formula  symmetry  case  theory  remark  electron affinity χ [eV]  measured
monoclinic YAl3O6  C2/c, #15  (100) surface plane, 9.6 Å thin film  WC  -  2.40  -
monoclinic MgAuBiTe3  P21/m, #11  (100) surface plane, 8.4 Å thin film  TM  -  3.83  -
monoclinic Sc2Ge2Se5  Cm, #8  (010) surface plane, 8.2 Å thin film  PBEsol  -  3.81  -
CaH2PbO2Br2  Cm  (010) surface, 9.7 Å film  LDA  -  3.19  -
Fr2SnI4  -  thin (100)-oriented layer, approximately 12 Å thick, indexed in the unit cell of the ordered structure  PBEsol  -  3.33  -
MgLa2PtO6  P21/c  (010) surface, 5.6 Å film  r2SCAN  -  4.66  -
monoclinic ZrPt4S5Se5  Cm, #8  freestanding sheet, 1 layer thick  rVV10  doubtful  5.04  -
tetragonal CdS  P42/mnm, #136  (001) surface plane, 10.4 Å thin film  LDA  -  4.74  CdS (P63mc): electron affinity = 4.5 eV
hexagonal NaGeP  P63mc, #186  (10-10) surface plane, 12.5 Å thin film  HSE06  -  3.45  -
CsC  Pnma  (010) surface, 9.8 Å film  vdW-DF2  doubtful: the cells may differ in a second way, such as a distortion that only some of them made, so their differences needn't come from the stated change  1.52  -
rhombohedral CdZn2S2Se  R3m, #160  (11-20) surface plane, 9.8 Å thin film  HSE06  -  3.59  -
InSiTe3  -  neutral vacancy on the Te sublattice (VTe) in a sheet, supercell size: 30 atoms  LDA  doubtful  4.60  -
beta-cristobalite-type GeO2  I-42d, #122  (110) surface plane, 9.0 Å thin film  r2SCAN  -  5.61  -
ilmenite-type SnTiO3  R-3, #148  freestanding sheet, 1 layer thick  r2SCAN+rVV10  -  3.27  -
CdSe  -  thin (10-10)-oriented layer, ≈11 Å thick, Se → Te substitution at the outermost Se sites  HSE06@PBE  -  4.05  -
α-SnO  -  freestanding sheet, 1 layer thick  r2SCAN+D3(BJ)  -  2.37  SnO (P4/nmm): electron affinity = 3.8 eV (printed film about 4 nm thick, UPS)